Within DFT (r2SCAN), an O atom (bonded to 1 In, 1 Ga and 1 Zn; to 2 In, 1 Ga and 1 Zn without the defect; 3.40 Å from the defect) at interstitial H (charge -1; as H on metal; nearest metals In at 1.9 Å, In at 1.9 Å, Zn at 2.9 Å, Ga at 3.1 Å and Zn at 3.7 Å) in melt-quenched amorphous InGaZnO4 (quench rate 270 K/ps) (remark: such values missed their lab check; a learned potential made the glass; usually not the lowest form at this charge) is found to have a C_Q(¹⁷O) of 2.63 MHz and a η_Q of 0.24.